| compound | space group | functional | result | experiment |
|---|---|---|---|---|
| trigonal Hf2ScK6Te6Cl3 | P-31m | r2SCAN+rVV10 | ΔHf -1.6 eV/atom | - |
| (100) cubic BeCd3Se4 surface | P-43m | r2SCAN+rVV10 | surface formation energy 0.7 J m-2 | - |
| monoclinic InZnCsAs2 | C2/m | HSE06, with r2SCAN's spin-orbit correction | calculated band gap energy Eg of the photodiode material 0.79 eV | - |
| hexagonal HgTi5B8 | P-6m2 | r²SCAN | crystal density 6.25 g/cm³; formation energy with respect to competing phases 7 meV/atom; atomization energy per atom 6.21 eV/atom; total DOS at the Fermi energy 0.16 per eV per atom | - |
| defect pyrochlore TaKO3 | - | r²SCAN | bulk elastic modulus 137 GPa | TaKO3 (cubic perovskite, Pm-3m): bulk modulus = 235 GPa (adiabatic) |
| hexagonal Os3PaB | P-6m2 | r2SCAN+rVV10 | atomic volume 15 Å3/atom | - |
| monoclinic Ga2MgSi2As4 | C2/m | r2SCAN+rVV10 | calculated band gap 0.4 eV | - |
| monoclinic ScFeBi2O6 | P2_1 | r²SCAN | crystal density 7.80 g/cm³; formation energy with respect to competing phases 39 meV/atom; atomization energy per atom 5.02 eV/atom | - |
| vacancy-ordered double perovskite K2TiCl6 | Fm-3m | r2SCAN+U+rVV10 | crystal density 2.47 g/cm³; formation energy with respect to competing phases -85 meV/atom | density = 2.4 g/cm³ (298 K) |
| (11-21) C40 TaSi2 surface | P6_422 | r²SCAN | surface formation energy 2.1 J m-2 | - |
| orthorhombic PF3 | Cmc2_1 | r2SCAN+rVV10 | total magnetic moment per atom 0.0 μ_B/atom | - |
| trigonal Zr3HfMgY2Li2N8 | P3m1 | GGA-PBEsol | total magnetic moment per atom 0.0 μ_B/atom | - |
| cubic NbSc3N4 | Pm-3m | GGA-PBEsol | crystal density 5.46 g/cm³; formation energy with respect to competing phases 37 meV/atom; total DOS at the Fermi energy 0.21 per eV per atom | - |
| rhombohedral Mo7WK7O24 | R3m | r²SCAN | rigidity modulus 128 GPa; Young's modulus 320 GPa | - |
| MnVSiO4 | Imma | r2SCAN+U | atomic volume 10 Å3/atom | - |
| monoclinic MnF2 | C2/m | r2SCAN+U | crystal density 4.23 g/cm³ | MnF2 (P42/mnm): density = 3.98 g/cm³ (given as specific gravity) |